r²SCAN gives Sc₄Sb₂PSe (P2/m, No. 10) a reflectance (450 nm) of 42 %, a reflectance (550 nm) of 37 %, a reflectance (633 nm) of 36 % and a reflectance (650 nm) of 37 %.
r²SCAN predicts that Sc₂HfNi (Cmcm, No. 63) has a reflectance (450 nm) of 50 %, a reflectance (550 nm) of 51 %, a reflectance (633 nm) of 52 % and a reflectance (650 nm) of 53 %.